Computed values

amorphous phase of In-Ga-Zn-O with 1:2:1 cation stoichiometry, hydroxyl's H at interstitial H (charge -1; with two electrons trapped on metals); LAK on r2SCAN geometries (remark: such values missed their lab check, which had only other elements; a learned potential made the glass; some sites may ionize in a larger cell; most sites include a lasting rearrangement of the glass; most sites are probably less stable than at charge +1); magnitude of the ²H NQCC C_Q, 5-site average for O–H groups bound through O to 2 In and 1 Ga 0.246 MHz
amorphous phase of In-Ga-Zn-O with 3:1:2 cation stoichiometry, H on metal at an O vacancy holding one H (charge -1; with two electrons trapped on metals); DFT-r2SCAN (remark: such values missed their lab check, which had only other elements; a learned potential made the glass; most sites may ionize in a larger cell; some sites aren't minima in HSE06; some sites include a lasting rearrangement of the glass; most sites are probably less stable than at charge +1); unsigned quadrupolar coupling C_Q of the ²H nucleus, average of 22 sites 0.057 MHz; min. absolute ²H QCC (C_Q, 22 sites) 0.037 MHz; largest absolute ²H quadrupole coupling constant C_Q among 22 sites 0.087 MHz; 1σ scatter of absolute ²H C_Q values over 22 sites 0.015 MHz; ²H quadrupole coupling constant magnitude C_Q averaged over the 5 sites where the ²H bonds to 2 In 0.053 MHz; ²H NQCC magnitude abs(C_Q), averaged over the 6 sites where it is bonded to 1 In and 1 Zn 0.060 MHz
amorphous phase of In-Ga-Zn-O with 3:1:1 cation stoichiometry, H on metal at an O vacancy holding two H (charge 0); HSE06 on r2SCAN geometries (remark: such values missed their lab check, which had only other elements; a learned potential made the glass; some sites aren't minima in HSE06; some sites include a lasting rearrangement of the glass); unsigned quadrupolar coupling C_Q of the ²H nucleus, average of 16 sites 0.067 MHz; min. absolute ²H QCC (C_Q, 16 sites) 0.050 MHz; largest absolute ²H quadrupole coupling constant C_Q among 16 sites 0.088 MHz; 1σ scatter of absolute ²H C_Q values over 16 sites 0.011 MHz; ²H NQCC magnitude abs(C_Q), averaged over the 3 sites where it is bonded to 1 In and 1 Ga 0.078 MHz; ²H NQCC magnitude abs(C_Q), averaged over the 6 sites where it is bonded to 1 In and 1 Zn 0.064 MHz
amorphous phase of In-Ga-Zn-O with 4:1:1 cation stoichiometry, hydroxyl's H at interstitial H (charge -1; with two electrons trapped on metals); LAK on r2SCAN geometries (remark: such values missed their lab check, which had only other elements; a learned potential made the glass; some sites may ionize in a larger cell; some sites aren't minima in HSE06; most sites include a lasting rearrangement of the glass; most sites are probably less stable than at charge +1); size of the quadrupole coupling C_Q of ²H, mean over the 7 sites where its O is bonded to 3 In 0.246 MHz
amorphous phase of In-Ga-Zn-O with 3:2:1 cation stoichiometry, hydroxyl's H at an O vacancy holding two H (charge +2); HSE06 on r2SCAN geometries (remark: such values missed their lab check, which had only other elements; a learned potential made the glass); unsigned quadrupolar coupling C_Q of the ²H nucleus, average of 8 sites 0.225 MHz; min. absolute ²H QCC (C_Q, 8 sites) 0.096 MHz; largest absolute ²H quadrupole coupling constant C_Q among 8 sites 0.301 MHz; 1σ scatter of absolute ²H C_Q values over 8 sites 0.070 MHz; magnitude of the ²H NQCC C_Q, 3-site average for O–H groups bound through O to 2 In and 1 Ga 0.222 MHz; magnitude of the ²H NQCC C_Q, 4-site average for O–H groups bound through O to 1 In and 1 Ga 0.260 MHz